Computed values

[r²SCAN+rVV10] MoS2, sheet, two layers, turned 180°, S over Mo: E_vac − E_CBM = 4.30 eV
[GGA-PBE] zinc-blende AlP [F-43m]: harmonic mean of the directional hole effective masses = 0.354 m_0